DFT results

Q: What does r2SCAN molecular dynamics give for the recoil ejection of Hf from the surface of (-111) facet of monoclinic HfO2, bare before replacement of O by 2 Cl at 3.1 nm⁻² (θ = 0° kick along the outward normal to Hf, 21.91 eV, anchored by 4 Hf-O and 2 Hf-Cl bonds, 2.33 Å below the highest atom, 1.31 nm² cell, 0 K, single trajectory) (remark: may be off, as the trajectory didn't conserve energy well)?
A: The ΔE_pot at 123.71 fs is 12.69 eV, the ΔE_pot at 193.58 fs is 14.41 eV, the ΔE_pot at 243.68 fs is 13.60 eV, the ΔE_pot at 284.27 fs is 14.57 eV and the ΔE_pot at 380.06 fs is 13.76 eV.

Q: What does r2SCAN molecular dynamics give for one impact of a neutral 25 eV F atom on Si(100)-(2×1):F with one F per dimer Si atom (incident along the surface normal, aim point 0.1 Å from the topmost Si, trajectory 0.59 Å from F (1.5 Å above the top) and 0.10 Å from a top Si, T = 0 K, depth measured down from the topmost host atom (negative above)) (remark: one trajectory, not a mean)?
A: The ΔE_pot at 24.9 fs is -1.39 eV, the ΔE_pot at 30.9 fs is 1.79 eV, the ΔE_pot at 85 fs is 10.91 eV, the ΔE_pot at 160 fs is 16.13 eV, the ΔE_pot at 329.3 fs is 6.57 eV and the ΔE_pot at 445.1 fs is 6.17 eV.